{"formula": "monoclinic HfO2(-111) hydroxylated to 2.3 bridged and 2.3 terminal OH groups/nm²", "case": "surface Hf atom (bonded to 7 O; 1.5 Å below the adsorbate-free surface's top heavy atom) beside intact adsorbed SF6, coverage 0.76 per nm²", "xc": "r2SCAN+rVV10", "shortest Hf–O bond length [angstrom]": 2.10, "maximum bond distance r_max(Hf–O) [angstrom]": 2.29}